DFT results

formula	space group	system	theory	remark	result
MgO4Ru	P2/c	-	DFT-r2SCAN	-	mean nearest-neighbour (NN) distance of ruthenium for a coordination number of 6 1.909 Å
AgBr6Cs2Cu	I4/mmm	-	DFT-HSE06	-	theoretical band gap Eg 0.8 eV
orthorhombic CuGeO3	Pmma	N substituting for O (3-fold site), 1 in 18	r²SCAN+D3(BJ)	not the ground state; doubtful	total spin moment per cell 7 μB
Mn2Rh3Sb(10-10) surface	P-3m1	t_film = 3.8 Å	DFT-r2SCAN	doubtful: it includes the strain energy of another functional's geometry	specific surface energy 1.9 J m⁻²
CNO2Sc4	I4/mmm	neutral Sc vacancy defect (Vac(Sc)) (next to 2 C, 2 N and 2 O), supercell of 40 atoms	r²SCAN+rVV10	-	electronic density of states near the Fermi level (within about 0.4 eV) 0.149 states/eV per atom
La5FeAg2	Pbam	(010) surface, 6.1 Å film	MS-PBEl	doubtful: it includes the strain energy of another functional's geometry	specific surface energy 0.7 J m⁻²
AgGa2Sc8(110) surface	C2/m	t_film = 4.4 Å	DFT (LDA)	doubtful: it includes the strain energy of another functional's geometry	specific surface energy 1.3 J m⁻²
La3LuO6	R-3	N substituting for O (site 1 of 2), 1 in 24	DFT-PBEsol	-	theoretical ε(lowest unoccupied) − ε(highest occupied) 0.448 eV
Ge4NiPd3	Pm	-	DFT-r2SCAN	-	a 5.689 Å; b 3.523 Å; length of lattice vector c 6.166 Å
Pb2SrTe3	P-3m1	neutral Te vacancy defect (Vac(Te)) (next to 6 Pb), supercell of 24 atoms	GW (G₀W₀@r²SCAN)	-	theoretical largest eigenvalue gap in the neighborhood of the Fermi level 1.389 eV; theoretical ε(lowest unoccupied) − ε(highest occupied) 1.389 eV
Ba4N2ClI	C2/m	-	SevenNet-0 (machine-learned potential)	-	mean atomic volume 31 Å³ per atom
NbTa5W3	Imm2	-	DFT-r2SCAN	-	mean atomic volume 17 Å³ per atom
CrB-type YGe	Cmcm	-	HSE12s+SOC	-	electronic density of states near the Fermi level (within about 0.2 eV) 0.405 states/eV per atom; mean Fermi velocity ⟨vF⟩ 5.755 10⁵ m/s
AgBaI3	C2/m	-	r²SCAN+D4	-	CBM effective mass 0.39 mₑ
Zr3TiN4	C2/m	-	DFT-r2SCAN	-	electronic density of states near the Fermi level (within about 0.4 eV) 0.376 states/eV per atom
K2N6NiO12Sr	Fm-3	-	TASK	-	highest spin moment of any atom 1.492 μB